Calculated properties

Task: estimate the r²SCAN shifted to the HSE06 gap result for PbB2F8 (space group C2/m, monoclinic).
Answer: refractive index n (λ → ∞) 1.51, electronic part of the relative permittivity (ε_el) 2.29, real part of the complex refractive index at 589 nm 1.52, Δn(λ → ∞) 0.011, refractive-index anisotropy at 589 nm 0.011 and Abbe number 75

In experiments on Eu2O3 (B-form, C2/m), the optical gap is 4.9 eV (film, 298 K, UV absorption edge).
Q: What does HSE06 give for monoclinic Eu2O3?
A: The theoretical direct gap E_g^dir is 3.17 eV.

Task: estimate the r2SCAN result for NiP4 (space group P21/c, monoclinic).
Answer: imaginary part of the interband dielectric function at 0.5 eV 38, imaginary part of the interband dielectric function at 0.75 eV 26, imaginary part of the interband dielectric function at 1 eV 22, imaginary part of the interband dielectric function at 1.25 eV 16, imaginary part of the interband dielectric function at 1.5 eV 11 and imaginary part of the interband dielectric function at 2 eV 8.7

Task: estimate the r²SCAN+U result for TaCrRa2O6 (space group Fm-3m, cubic).
Answer: chromium 3d occupation number per atom 4.1, DOS-weighted average of E − E_VBM over occupied Cr 3d states -2.22 eV, tantalum 5d occupation number per atom 2.5, DOS-weighted average of E − E_VBM over occupied Ta 5d states -3.69 eV, oxygen 2p occupation number per atom 5.1 and DOS-weighted average of E − E_VBM over occupied O 2p states -2.38 eV

Q: What does r²SCAN+rVV10 give for Ag3MgSr2Sb4 (space group P-4m2, tetragonal)?
A: The unscreened plasma energy of the conduction electrons is 4.32 eV, the lowest principal unscreened plasma frequency is 0.35 eV, the lowest plasmon energy is 11.94 eV, the total solar absorptance of an opaque surface is 53 %, the VLT (10 nm film) is 31 % and the width of the hyperbolic region is 0.98 eV.

Q: What does r²SCAN+rVV10 give for Cs2TeI4Br2 (space group I4/mmm, tetragonal)?
A: The DOS-weighted average of E − E_VBM over occupied I 5p states is -1.32 eV, the bromine 4p occupation number per atom is 5.5 and the DOS-weighted average of E − E_VBM over occupied Br 4p states is -1.82 eV.

Q: What does r2SCAN give for Ca2Rh4SnSb3 (space group P-4m2)?
A: The rhodium 4d occupation number per atom is 8.6, the occupied Rh 4d band center relative to the Fermi level is -2.67 eV, the tin 5s occupation number per atom is 1.4, the occupied Sn 5s band center relative to the Fermi level is -7.97 eV, the tin 5p occupation number per atom is 2.8 and the occupied Sn 5p band center relative to the Fermi level is -3.48 eV.

Task: estimate the r2SCAN result for Rh3Ho7 (space group P63mc, hexagonal).
Answer: shortest Ho–Rh bond length 2.76 angstrom

Task: estimate the r2SCAN result for NbLa2O5 (space group I4/m, tetragonal).
Answer: electron DOS mass m_de 3.9 m_0, 300 K effective density of conduction-band states N_C 1.9e+20 per cm³, gap to the next-higher conduction band 0.67 eV, valence-band hole effective mass 0.51 m_0, effective hole mass for density of states calculations 5.9 m_0 and effective DOS N_v (T = 300 K) 3.6e+20 per cm³

Task: estimate the r²SCAN+rVV10 result for BiYOSe2 (space group P4/nmm, tetragonal).
Answer: dE_g/dP -31.9 meV/GPa, theoretical ∂E_g/∂(ln V) 2.00 eV, theoretical direct band gap deformation potential ∂E_g,dir/∂ln V 2.22 eV and K 62.6 GPa

Q: What does r2SCAN give for FeHfMgSc (space group P4mm, tetragonal)?
A: The scandium 3d occupation number per atom is 2.0, the occupied Sc 3d band center relative to the Fermi level is -1.52 eV, the hafnium 5d occupation number per atom is 3.3, the occupied Hf 5d band center relative to the Fermi level is -2.08 eV, the iron 3d occupation number per atom is 6.9 and the occupied Fe 3d band center relative to the Fermi level is -1.75 eV.

Task: estimate the r2SCAN result for V3Au2 (space group I4/mmm).
Answer: Bader partial charge averaged over V sites 0.48 e and Bader partial charge averaged over Au sites -0.71 e

Task: estimate the r2SCAN result for Co2Nd2SiC (space group Immm, orthorhombic).
Answer: Drude plasma frequency 1.80 eV, root mean square (RMS) electron velocity on the Fermi surface 2.64 ×10⁵ m/s, product of resistivity and mean free path 44.2 ×10⁻¹⁶ Ω m², ħω_p,min 1.37 eV, maximum plasma frequency 2.36 eV and ρλ product along the best axis 32.1 ×10⁻¹⁶ Ω m²

In the lab, InF3 (R-3c) shows a cohesive energy of 4.31 eV per atom (heats of formation). In the lab, InF3 (hexagonal, R-3c) shows a density of 4.39 g/cm³ (298 K).
Q: What does r2SCAN give for InF3 (space group Cmcm, orthorhombic)?
A: The energy above the convex hull is 12 meV/atom, the crystal binding energy relative to isolated atoms is 4.05 eV atom⁻¹ and the ρ_calc is 3.98 g/cm^3.

Task: estimate the r2SCAN result for Sr3Au4Si4 (space group Immm).
Answer: Fermi-level density of states 0.43 per eV per atom

Task: estimate the r2SCAN result for Ru4MoSc3 (space group R-3m, rhombohedral).
Answer: shortest Mo–Ru bond length 2.62 angstrom and shortest Sc–Ru bond length 2.66 angstrom

Q: What does r2SCAN give for Rh3Y2Sb (space group P63/mmc, hexagonal)?
A: The imaginary part of the interband dielectric function at 0.5 eV is 79, the imaginary part of the interband dielectric function at 0.75 eV is 37, the imaginary part of the interband dielectric function at 1 eV is 32, the imaginary part of the interband dielectric function at 1.25 eV is 27, the imaginary part of the interband dielectric function at 1.5 eV is 25 and the imaginary part of the interband dielectric function at 2 eV is 27.

Task: estimate the r²SCAN+rVV10 result for Ba2OS (space group R-3m, rhombohedral).
Answer: atomic volume 26.2 Å³ per atom

Task: estimate the r2SCAN result for AuAg3Pd2 (space group Cmmm, orthorhombic).
Answer: shear modulus μ 37.4 GPa, modulus of elasticity 103 GPa, lateral contraction ratio ν 0.37, ρ_calc 12.3 g/cm^3, K 135 GPa and universal anisotropy factor A_U 1.3

Task: estimate the r2SCAN result for NiRh2Pt (space group I4/mmm).
Answer: magnetic moment at the Ni site 1.00 μ_B, magnetic moment at the Rh site 0.57 μ_B and magnetic moment at the Pt site 0.29 μ_B

Task: estimate the r2SCAN result for Al5Fe2Ti (space group I4/mmm, tetragonal).
Answer: shortest Fe–Al bond length 2.57 angstrom and shortest Ti–Al bond length 2.72 angstrom

Task: estimate the r²SCAN+rVV10 result for CePbRb2S4 (space group P2/m, monoclinic).
Answer: cerium 4f occupation number per atom 1.0, DOS-weighted average of E − E_VBM over occupied Ce 4f states -1.14 eV, sulfur 3p occupation number per atom 4.8 and DOS-weighted average of E − E_VBM over occupied S 3p states -1.81 eV

Q: What does r2SCAN give for Li6TlIrO6 (space group R-3m)?
A: The hole effective mass in the ab plane is 6.4 m_0 and the effective hole mass along the crystallographic c axis is 15 m_0.

Task: estimate the r²SCAN+rVV10 result for BiSr2Te (space group Cmcm, orthorhombic).
Answer: reflectance at 450 nm 33 %, reflectance at 550 nm 30 %, reflectance at 633 nm 31 % and reflectance at 650 nm 32 %

Q: What does r2SCAN give for SnHf2B (space group R-3m, rhombohedral)?
A: The unscreened plasma energy of the conduction electrons is 4.37 eV, the lowest principal unscreened plasma frequency is 2.49 eV, the lowest plasmon energy is 17.20 eV, the total solar absorptance of an opaque surface is 45 %, the VLT (10 nm film) is 23 % and the width of the hyperbolic region is 0.00 eV.

Task: estimate the r2SCAN result for Zr3Sb (space group I-4, tetragonal).
Answer: Drude plasma frequency 1.29 eV, root mean square (RMS) electron velocity on the Fermi surface 1.55 ×10⁵ m/s, product of resistivity and mean free path 50.0 ×10⁻¹⁶ Ω m², ħω_p,min 1.18 eV, maximum plasma frequency 1.48 eV and ρλ product along the best axis 40.5 ×10⁻¹⁶ Ω m²

Q: What does r²SCAN+rVV10 give for SnPuTl2Se4 (space group P2/m, monoclinic)?
A: The Sn-site V_zz is 1.74 ×10²¹ V/m² and the electric field gradient asymmetry η at the tin nucleus is 0.28.

Q: What does r2SCAN give for hexagonal SmH3 (space group P-3c1, trigonal)?
A: The samarium 5d occupation number per atom is 1.9, the DOS-weighted average of E − E_VBM over occupied Sm 5d states is -3.44 eV, the hydrogen 1s occupation number per atom is 1.2 and the DOS-weighted average of E − E_VBM over occupied H 1s states is -3.59 eV.

Task: estimate the r2SCAN result for V5Mo (space group C2/m).
Answer: Bader partial charge averaged over V sites 0.23 e and Bader partial charge averaged over Mo sites -1.15 e

Task: estimate the r2SCAN result for RhHfY (space group Pnma, orthorhombic).
Answer: small-sphere absorption in water over the 400–700 nm range 14 μm²/μm³ and small-sphere absorption in water over the 700–1350 nm range 6.6 μm²/μm³

Q: What does r2SCAN give for ScAu2Al2 (space group P4/nmm)?
A: The L* value is 76, the a* is 1, the b* (CIELAB color) is -2 and the CIELAB chroma is 2.

Task: estimate the r2SCAN result for Ga2CuPdSr (space group P4/nmm, tetragonal).
Answer: Fermi-level density of states 0.50 per eV per atom